Calculated properties

| compound | symmetry | case | functional | remark | result |
|---|---|---|---|---|---|
| reaction Al(CH3CH(CH2)CH3)2(acac)* → Al(CH3CH(CH2)CH3)2* + acac* on Al/Cu-terminated θ-CuAl2(101) | - | acac: acetylacetonate | optB88-vdW//rev-vdW-DF2 | the same calculation in rev-vdW-DF2 missed its lab check; the top lies below the separated reactants or products | activation barrier from the adsorbed reactant 0.09 eV; energy of the transition state relative to the gas-phase reactant -1.31 eV |
| Ni(Me-amd) adsorbed on Al-terminated NiAl(100) | - | Me-amd: N,N'-dimethylacetamidinate | rev-vdW-DF2 | - | net Bader charge on the adsorbate -3.40 e; work function change on adsorption (one adsorbate per 1.0 nm²) -0.47 eV; highest harmonic wavenumber of the adsorbate 3007 cm-1 |
| SiH2Cl2 on pristine β-Mo2N-type tetragonal W2N(001) | - | coverage 0.68 per nm², intact | r2SCAN+rVV10 | this method missed its lab check; the surface is metastable, as it has a lower form; at best metastable, as a reacted form is lower in r2SCAN+rVV10 | adsorption energy (negative if bound) -1.04 eV |
| amorphous In-Ga-Zn-O (In:Ga:Zn = 3:1:1) | - | O atom (bonded to 3 In; 3.21 Å from the defect) at interstitial H (charge -1; as H on metal; nearest metals Zn at 1.7 Å, In at 1.8 Å, Zn at 2.8 Å, Ga at 3.1 Å and In at 3.2 Å) | DFT-r2SCAN | not checked against measurements; a learned potential made the glass; usually not the lowest form at this charge; without the cell's charged background, about 0.2 eV higher per unit of positive charge; with the core hole its sign may differ | initial-state O 1s binding-energy shift (relative to its element's mean in the defect-free film) -0.30 eV; initial-state O 1s binding-energy shift (relative to the same atom without the defect) 0.04 eV |
| Pca2₁ Hf0.75Zr0.25O2 with 6.25% Sc on cation sites, compensated by vacancies on 1.56% of O sites | - | stress-free, one quasi-random Hf23Zr7Sc2O63 cell, lowest unconstrained path found for polarization reversal in 32 formula units | r2SCAN+rVV10 | not checked against measurements | switching barrier 50.3 meV per formula unit |
| the gas-phase oxidative addition Mo(EtCp)2 + NH3 → MoH(EtCp)2(NH2) | - | - | transition-state theory with Eckart tunneling on r2SCAN-D4//ωB97X-D3(BJ) | the same calculation in ωB97M-V missed its lab check on rates; needs a change of spin, so may be far slower; another path, which needs no crossing of spins, may set the rate; may be far slower at low pressure | log10 of the rate constant in cm³ molecule⁻¹ s⁻¹ (100 °C, singlet path, high-pressure limit) -22.0; log10 of the rate constant in cm³ molecule⁻¹ s⁻¹ (200 °C, singlet path, high-pressure limit) -20.6; log10 of the rate constant in cm³ molecule⁻¹ s⁻¹ (300 °C, singlet path, high-pressure limit) -19.5; log10 of the rate constant in cm³ molecule⁻¹ s⁻¹ (400 °C, singlet path, high-pressure limit) -18.8 |
| zircon (ZrSiO4) | - | point defect Y_Zr, charge +1, spin 1, about C1 symmetry, nucleus: Y with 8 O at 2.20 to 2.61 Å, part of the defect, 2.61 Å from the atom with the most spin | DFT-HSE06 | - | net spin on the atom (in its Voronoi cell) 0.003 electrons; net s spin on the atom (in its PAW sphere) -0.001 electrons; net p spin on the atom (in its PAW sphere) 0.004 electrons; net d spin on the atom (in its PAW sphere) 0.001 electrons; net f spin on the atom (in its PAW sphere) 0.002 electrons |
| antiparallel bilayer of CdI2-type ZnBr2 in AbC CbA stacking | - | sites lettered from the bottom, anions in capitals | optB86b-vdW | not checked against measurements; sensitive to the choice of valence shells | energy relative to AbC AcB stacking 57.01 meV per unit cell; interlayer spacing between the facing atomic planes 3.800 Å |
| antiparallel bilayer of CdI2-type ZnCl2 on GaS in AbbA BaC stacking | - | sites lettered from the bottom, anions in capitals, strained to a common lattice | rev-vdW-DF2 with spin-orbit coupling | not checked against measurements | valence band maximum relative to the vacuum above (at 0.27 of the way from Γ to K) -6.367 eV; share of the valence band maximum on layer 1 from the bottom 96 %; share of the valence band maximum on layer 2 from the bottom 4 %; conduction band minimum relative to the vacuum above (at Γ) -3.885 eV; share of the conduction band minimum on layer 1 from the bottom 76 %; share of the conduction band minimum on layer 2 from the bottom 24 % |
| monoclinic ZrO2 | - | point defect Tc_Zr, net spin 1 μB at charge -4 and 0 μB at charge -5 | DFT-r2SCAN | one charge is never the lowest (negative U); the host also self-traps holes; such values missed their lab check | emission width at 0 K (hole capture at charge -5) 0.47 eV |
| amorphous In-Ga-Zn-O (In:Ga:Zn = 1:4:1) | - | O atom (bonded to 1 In, 2 Ga and 1 Zn; to 1 In, 1 Ga and 1 Zn without the defect; 3.13 Å from the defect) at an O vacancy (charge 0; the missing O was bonded to 3 Ga; nearest metals Ga at 1.5 Å, Ga at 1.6 Å, Ga at 2.6 Å, Ga at 3.5 Å and Zn at 3.5 Å) | DFT-r2SCAN | such values missed their lab check; a learned potential made the glass | quadrupole coupling C_Q of ¹⁷O 2.52 MHz; field-gradient asymmetry η 0.88 |
| short-circuited TiN(111)/Pca2_1-Hf0.5Zr0.5O2(001)/TiN(111) heterostructure with each electrode terminated by its Ti plane | - | 8 cation planes thick, ordered alloy, rock-salt TiN strained to fit the film, abrupt single-domain model, polarization counted from cubic fluorite, with 1/2 H added for each outermost cation at its top interface, at the bottom electrode | PBEsol with a finer k-mesh on r2SCAN+rVV10 geometries | the same calculation in r2SCAN+rVV10 missed its lab check; includes any change in the interface's bonding | change in the electron barrier on polarization switching (pointing away from the electrode minus toward it) 0.49 eV |
| (001)-oriented anatase TiO2/HfO2 superlattice | - | 5 and 1 cation planes in turn, stress-free, space group C2, the ideal anatase cell's axes a ≤ b | r2SCAN+rVV10 | not checked against measurements; functionals disagree on whether it's polar | mean polar displacement of Ti along a 0.003 Å; mean polar displacement of Ti along b 0.003 Å; mean polar displacement of Ti along c 0.000 Å; ionic polarization from formal charges 0.6 μC/cm² |
| hexagonal La2O3 | P-3m1 | Ge on La's site next to Si on La's site, charge +1, spin 1/2, about C1 symmetry, nucleus: O with 5 La at 2.42 to 2.81 Å, 3.3 Å from the atom with the most spin, mean of 2 alike | DFT-HSE06 | this charge is never the stable one | isotropic ¹⁷O hyperfine coupling a -10.8 MHz; axial ¹⁷O hyperfine coupling b (A∥ = a + 2b) -3.97 MHz; quadrupole coupling eQVzz/h of ¹⁷O 1.23 MHz; field-gradient asymmetry η 0.14; net spin on the atom (in its Voronoi cell) 0.032 electrons; net s spin on the atom (in its PAW sphere) 0.001 electrons |
| amorphous indium-gallium oxide (3:1 In:Ga) | - | O atom (bonded to 3 In and 1 Ga at 1.88 to 2.28 Å), defect-free, quenched sample 6 | r2SCAN with semicore states | such values missed their lab check; a learned potential made the glass | quadrupole coupling C_Q of ¹⁷O -3.36 MHz |
| C | Fd-3m | nearest-neighbor C_i–C_i pair, charge 0, C1 symmetry, atom: the defect's C with the longer distance to its nearest C, with 4 C as neighbours | DFT-r2SCAN | the defect has a further local mode, which wasn't calculated | on-site force constant (stiffest axis, with all other atoms held) 80.9 eV/Å²; on-site force constant (middle axis, with all other atoms held) 52.9 eV/Å²; on-site force constant (softest axis, with all other atoms held) 26.2 eV/Å² |
| BN | F-43m | Fe on B's site, charge -1, spin 2, about D2d symmetry, nucleus: B with 4 N at 1.50 to 1.59 Å, 2.6 Å from the atom with the most spin, mean of 8 alike | r2SCAN on HSE06 geometries | - | quadrupole coupling eQVzz/h of ¹¹B -0.62 MHz; net spin on the atom (in its Voronoi cell) 0.011 electrons |
| (101) surface of α-cristobalite SiO2 with 4.9 Q³ silanols per nm² | - | reaction O-H* + SiF4 → O-SiF3* + HF (first ligand exchange), 1.63 nm² cell | transition-state theory on HSE06-D3(BJ)//r2SCAN+rVV10 | r2SCAN+rVV10 missed its lab check on barriers | log10 of the rate of crossing the barrier in s⁻¹ (from the gas at 1 Torr, per free site, 100 °C) -6.7; log10 of the rate of crossing the barrier in s⁻¹ (from the gas at 1 Torr, per free site, 200 °C) -5.2; log10 of the rate of crossing the barrier in s⁻¹ (from the gas at 1 Torr, per free site, 300 °C) -4.2; log10 of the rate of crossing the barrier in s⁻¹ (from the gas at 1 Torr, per free site, 400 °C) -3.5; log10 of the rate constant of crossing the barrier in s⁻¹ (from the adsorbed state, 100 °C) 0.4; log10 of the rate constant of crossing the barrier in s⁻¹ (from the adsorbed state, 200 °C) 2.6 |
| diamond cubic Si | Fd-3m | point defect Mo_Si, charge -1, 1 unpaired electron | DFT-r2SCAN | sensitive to a small gap between the defect's levels | stretching force constant between Mo and Si (the 4 nearest Si) 10.0 eV/Å² |
| reaction SiH3SiH2SiH2* → SiH3SiH2* + SiH2* on Mo/Si-terminated tetragonal MoSi2(110) | - | - | r2SCAN+rVV10//rev-vdW-DF2 | the same calculation in rev-vdW-DF2 missed its lab check; a bond is so stretched that an adsorbate may be little more than its pieces | activation barrier from the adsorbed reactant 0.55 eV |
| polar orthorhombic (Pca21) HfO2 with La on 3.12% of the cation sites and V on 3.12% of the cation sites | - | stress-free, one quasi-random Hf30LaVO64 cell | r2SCAN+rVV10 | - | effective coordination number of O 3.3; mean bond length of O 2.116 Å |
| 4H-SiC | - | nearest-neighbor Sc_Si–F_i pair, in its lowest form at each charge | DFT-HSE06 | not checked against measurements | change in formation energy at a hydrostatic volume change of -1.5% (charge -2, Fermi level at the valence band top) 393 meV; change in formation energy at a hydrostatic volume change of +1.5% (charge -2, Fermi level at the valence band top) -384 meV; change in formation energy at -2% biaxial strain in the (001) plane (charge -2, Fermi level at the valence band top) 935 meV; change in formation energy at +2% biaxial strain in the (001) plane (charge -2, Fermi level at the valence band top) -1271 meV; change in formation energy at -1% strain under uniaxial stress along [100] in the most favourable orientation (charge -2, Fermi level at the valence band top) 54 meV; change in formation energy at +1% strain under uniaxial stress along [100] in the most favourable orientation (charge -2, Fermi level at the valence band top) -334 meV |
| intermediate of the gas-phase ligand exchange Cu(acac)2 + Al(C2H5)3 → Cu(C2H5)(acac) + Al(C2H5)2(acac) | - | doublet, with both the old and the new bonds; acac: acetylacetonate | ωB97M-V//ωB97X-D3(BJ) | not checked against measurements | enthalpy at 298 K relative to the separated reactants -92.2 kJ/mol |
| amorphous In-Zn oxide (In:Zn = 1:5) | - | Zn atom (bonded to 4 O at 1.93 to 2.07 Å), defect-free, quenched sample 5 | LAK on r2SCAN geometries | such values missed their lab check; a learned potential made the glass | quadrupole coupling C_Q of ⁶⁷Zn -19.9 MHz |
| reaction Ir(EtCp)(chd)* → Ir(cyclo[C(CHCH3)CHCHCHCH])(chd)* + H* on Ir(111) precovered with 5.6 NH per nm² | - | 1.61 nm² cell, chd: 1,3-cyclohexadiene | harmonic transition-state theory on RPBE//rev-vdW-DF2 | the layer rearranges into a lower form than its reference; the barrier may be too high, as the path starts above the reactants' lowest state; counts from the reactant's rearranged layer; the top may be too high, as its layer is in a higher form than the reactant's; the search may have missed a lower arrangement of the layer; may be too fast, as any rise to the separated fragments isn't counted; the reactant is unbound in this method, so this means little | log10 of the forward rate constant in s⁻¹ (200 °C) -3.8; log10 of the forward rate constant in s⁻¹ (300 °C) -1.0; log10 of the forward rate constant in s⁻¹ (400 °C) 1.0 |
| hydroxylated β-Ga2O3(010) with a terminal-OH coverage of 5.8 per nm² and a bridging-OH coverage of 5.8 per nm² | - | reaction O-H* + In(NMe2)3 → O-In(NMe2)2* + HNMe2 (first ligand exchange), 1.37 nm² cell | r2SCAN+rVV10 | this method missed its lab check on barriers; a barrierless path may exist | transition-state energy (relative to the separated reactants) -1.85 eV; reverse barrier (from the adsorbed products) 0.02 eV |
| amorphous In-Ga-Zn-O (In:Ga:Zn = 2:1:3) | - | In atom (with a share of the trapped electrons; neighbours O at 2.15, 2.22, 2.23 and 2.39 Å; nearest metal Zn at 2.69 Å; 3.71 Å from the defect) at an O vacancy (charge 0; the missing O was bonded to 3 In and 1 Zn; nearest metals In at 2.2 Å, In at 2.3 Å, Zn at 2.4 Å, Zn at 3.2 Å and Zn at 3.2 Å) | LAK ΔSCF on r2SCAN geometries | not checked against measurements; a learned potential made the glass; it may ionize in a larger cell; includes a lasting rearrangement of the glass | core-level In 3d binding-energy shift (relative to its element's mean in the defect-free film) -0.66 eV |
| Ag | Fm-3m | In-Mn pair (In on Ag's site and Mn on Ag's site), 108-site supercell, 5.05 Å apart, on lattice sites 5.03 Å apart, sharing 2 host neighbours | DFT-r2SCAN | - | shortest Mn-Ag distance 2.87 Å; displacement of Mn off the lattice site 0.03 Å |
| gas-phase reaction HfCpCl3 + B(OH)(OSiH3)2 → Hf(OB(OSiH3)2)Cl3 + CpH | - | second reactant: a molecular model of boron's hydroxyl; surface modeled: silica | ωB97X-D3(BJ) | the new group bends back onto the metal, which a surface may not allow | reaction entropy at 298 K and 1 bar -3.4 J/(mol K) |
| reaction MoO2(acac)2* + O* → MoO2(acac)* + CH3C(O)2CHC(CH3)O* on Mo(321) | - | acac: acetylacetonate | harmonic transition-state theory on r2SCAN+rVV10//rev-vdW-DF2 | the same calculation in rev-vdW-DF2 missed its lab check on barriers; a lower path, on which other bonds change too, may exist; the barrier may be far too high, as the path may not begin at the reactant's lowest pose; only an estimate, as no saddle converged | log10 of the forward rate constant in s⁻¹ (200 °C, per site at unit coverages) -12.1; log10 of the forward rate constant in s⁻¹ (300 °C, per site at unit coverages) -7.8; log10 of the forward rate constant in s⁻¹ (400 °C, per site at unit coverages) -4.8; log10 of the backward rate constant in s⁻¹ (300 °C, per site at unit coverages) -12.8 |
| zinc-blende Si0.5Ge0.5 | - | nearest-neighbor P_Ge–Sb_Si pair, an ordered alloy, charge +1, spin 1/2, about C3v symmetry, nucleus: Ge with 4 Si at 2.39 to 2.40 Å, 8.19 Å from the atom with the most spin, mean of 3 alike | DD-PBE0 on HSE06 geometries | - | net spin on the atom (in its Voronoi cell) 0.015 electrons |
| Br-Ge(100) surface (2×1, 1 Br on each dimer atom) | - | etch step (*Ge)GeBr3 → *GeBr + GeBr2(g) (GeBr2 leaving; once the site has reacted with 2 Br2), 1.28 nm² cell | RPBE//r2SCAN+rVV10 | r2SCAN+rVV10 missed its lab check on barriers; a state is metallic, and so sensitive to the k-mesh; includes the strain of a crowded layer; may include the relief of strain in an etched pit; other bonds change too; the group first parts from its back bond; the path was followed in a higher electronic state | reverse barrier (from an intermediate) 2.21 eV |